First-principles data

Ge(110), with one H on each top Ge atom, etch step (*Ge)(*GeH)Ge(OH)2 + H2O(g) → (*Ge)Ge(OH)3 + *GeH2 (H2O breaking the Ge-Ge chain bond; once the site has reacted with 1 H2O), 1.36 nm² cell | transition-state theory on r2SCAN+rVV10 (remark: this method missed its lab check on barriers) | log10 of the forward rate per vacant site (s⁻¹) from the gas at a reactant partial pressure of 1 Torr and 25 °C -16.7 | log10 of the forward rate per vacant site (s⁻¹) from the gas at a reactant partial pressure of 1 Torr and 250 °C -8.6 | log10 of the forward rate per vacant site (s⁻¹) from the gas at a reactant partial pressure of 1 Torr and 600 °C -4.2 | common logarithm of the rate coefficient in s⁻¹ for crossing the barrier from the adsorbed state at 25 °C -13.6 | common logarithm of the rate coefficient in s⁻¹ for crossing the barrier from the adsorbed state at 250 °C -2.6 | common logarithm of the rate coefficient in s⁻¹ for crossing the barrier from the adsorbed state at 600 °C 3.4